| formula | space group | system | method | remark | E_surf [J/m²] |
|---|---|---|---|---|---|
| rhombohedral Al3VZr2 | R-3m | (11-20)-oriented surface | DFT-PBEsol | - | 2.0 |
| monoclinic Bi4Sb3Te | Pm | (10-2)-oriented surface | r2SCAN+rVV10 | - | 0.4 |
| orthorhombic MoNbB | Cmcm | (010)-oriented surface | DFT-r2SCAN | - | 3.5 |
| A15 Mo3Ge | Pm-3n | (321)-oriented surface | DFT-r2SCAN | - | 2.7 |
| rhombohedral SnCuAsTe | R3m | (0001)-oriented surface | RPBE | - | 0.1 |
| tetragonal InZn2AgS4 | I-4 | (101)-oriented surface | r2SCAN+rVV10 | - | 0.8 |
| hexagonal Co4FeTh | P-6m2 | (11-20)-oriented surface | DFT-r2SCAN | - | 1.9 |
| rhombohedral Al2CoFe4 | R-3m | (10-14)-oriented surface | DFT-r2SCAN | - | 2.4 |
| tetragonal PbPd2Ho2 | P4/mbm | (210)-oriented surface | DFT-r2SCAN | - | 1.2 |
| Pd7Se4 | P21212 | (001) surface | r2SCAN+rVV10 | - | 1.1 |
| Na2ReBr6 | R-3 | (0001) surface | r2SCAN+rVV10 | - | 0.1 |
| monoclinic Cs3P2 | C2/c | (11-2)-oriented surface | r2SCAN+rVV10 | perhaps lowered by a distortion | 0.3 |